At the WC level, a nanosheet of anhydrous magnesium chloride (ε_biax = +0.5% in plane) shows a directional harmonic mean hole mass ⟨1/m_h*⟩⁻¹ of 0.982 m₀, an elastic strain energy of 0.296 meV per atom and an average in-plane stress (tensile positive) of 0.242 N/m.